Rb3InI4 (Cmmm) | LDA (remark: doubtful: it includes the strain energy of another functional's geometry) | formation energy -1.46 eV per atom
CrFePd8Au2 (Fmmm) | PET-OMat-S (machine-learned potential) (remark: not the ground state) | formation energy -0.07 eV per atom
Ca4TeSBr2 (P2/m) | PBEsol+D3(BJ) (remark: doubtful: it includes the strain energy of another functional's geometry) | formation energy -1.80 eV per atom
MgTaN2 (R-3m) | SG4 | formation energy -1.15 eV per atom
CaMg5Bi4 (P-3m1) | MS1 | formation energy -0.39 eV per atom
BaPdH2 (R-3m) | RPA@r2SCAN | formation energy -0.51 eV per atom
BeOsGe (I4mm) | RPA@r2SCAN | formation energy -0.21 eV per atom
Lu3ScS8 (P1) | vdW-DF2 | formation energy -1.83 eV per atom
Ca3GaN (Pm-3m) | LDA | formation energy -0.76 eV per atom
AuCu (R-3m) | MACE-MPA-0 (machine-learned potential) | formation energy 0.02 eV per atom [lab value: AuCu (phase not stated): formation enthalpy -4.46 kcal/mol (298.15 K)]
güggenite (MgCu2O3) | LDA (remark: doubtful: it includes the strain energy of another functional's geometry) | formation energy -1.40 eV per atom
AgRhS2 (P3m1) | r²SCAN | formation energy -0.41 eV per atom
Ca3CuSn2 (P4/mmm) | PBEsol | formation energy -0.46 eV per atom
C40 tantalum digermanide | vdW-DF3-opt2 | formation energy -0.23 eV per atom
CuNi5B6 (Cm) | r²SCAN | formation energy -0.01 eV per atom
AgZn3InS5 (P1) | r²SCAN | formation energy -0.82 eV per atom
Se4O9 (R-3) | LDA (remark: doubtful: it includes the strain energy of another functional's geometry) | formation energy -0.80 eV per atom
PtCuZn (I4mm) | HSE06 | formation energy -0.40 eV per atom
YRuRhAs2 (I-4m2) | r²SCAN | formation energy -0.85 eV per atom
TiRhCuSn (F-43m) | optB88-vdW | formation energy -0.40 eV per atom
TiCr2Mn (F-43m) | MACE-MPA-0 (machine-learned potential) | formation energy -0.09 eV per atom
GdSc5TeO12 (P1) | r²SCAN | formation energy -3.32 eV per atom
CdHg3Tl4Cl4 (I-42m) | PBEsol | formation energy -0.59 eV per atom
Mg2RuGa3 (R-3m) | r2SCAN+rVV10 | formation energy -0.33 eV per atom